DFT results

Compound & Symmetry & Case & Theory & Average nearest-neighbor outward relaxation at the defect site [Å] & Largest displacement magnitude among host-lattice atoms [Å] \\
\hline
Nb1 Ru3 Si2 & P4/mmm, No. 123 & neutral Nb-on-Ru antisite ($\mathrm{Nb_{Ru}}$) (13-fold site), 24-atom cell & r²SCAN & 0.036 & 0.103 \\